Computed values

With r2SCAN meta-GGA, we obtain for BiInO2 [P63/mmc] a position of the reflectivity dip of 560 nm and a reflectivity at the dip of 29 %.